PBEsol gives the (11$\bar{2}$0) surface plane of rhombohedral In$_{2}$Al$_{3}$P$_{3}$Sb$_{2}$ [R3m] (8.3 Å thick layer) a γ$_{surf}$ of 0.52 J/m^2.
BEEF-vdW predicts that the (001) surface plane of orthorhombic Ba$_{2}$LaO$_{3}$ [Immm] (11.5 Å thick layer) (remark: doubtful: it includes the strain energy of another functional's geometry) has a γ$_{surf}$ of 0.38 J/m^2.